First-principles data

trigonal GdHBrCl (space group #164) by r²SCAN+rVV10 => hole effective mass m_h* in the (001) plane 2.0 m0, m_h* along c 2.0 m0
rhombohedral NaTaBr₆ (space group #148) by r²SCAN+rVV10 => hole effective mass m_h* in the (001) plane 3.9 m0, m_h* along c 1.4 m0
TlRe3S4Cl2 (space group P-1) by r²SCAN+rVV10 => m*_h,a 1.9 m0, hole effective mass perpendicular to the ac plane 16 m0
MgMnV5O12 (space group P1) by r²SCAN+U => effective mass of holes in a direction inclined at 5° to [111̄] 4.6 m0, effective mass of holes in a direction inclined at 20° to [11̄1] 7.2 m0, effective mass of holes in a direction inclined at 7° to [11̄1̄] 19 m0
K2NaTlP2 (space group Ibam) by r²SCAN+rVV10 => m*_h,a 0.56 m0, m_h* along c 1.0 m0, m_h* along b 48 m0
monoclinic GdBrCl₂ (space group #12) by r²SCAN+rVV10 => effective mass of holes in a direction inclined at 3° to [101] 0.72 m0, m_h* along b 3.0 m0, effective mass of holes in a direction inclined at 2° to [101̄] 6.2 m0
orthorhombic Ag₂CdSiTe₂Se₂ (space group #42) by r²SCAN+rVV10 => m*_h,a 0.25 m0, m_h* along b 1.4 m0, m_h* along c 6.6 m0
triclinic Ba₂MgMo₄O₁₀(SeO₃)₄ (space group #1) by r²SCAN+U => hole eff. mass (7° from a) 40 m0